r2SCAN meta-GGA predicts that the perfect screw dislocation in BP (F-43m) (Burgers vector 1/2⟨110⟩, line along ⟨110⟩, core structure: glide set, reconstructed with a double period, dipole array with cores 16 Å apart) (remark: not checked against measurements) has a shortest B-P bond (at the core) of 1.88 Å, a longest B-P bond (at the core) of 2.14 Å, a P-P bond length (at the core) of 2.48 Å and a B-B bond length (at the core) of 1.94 Å.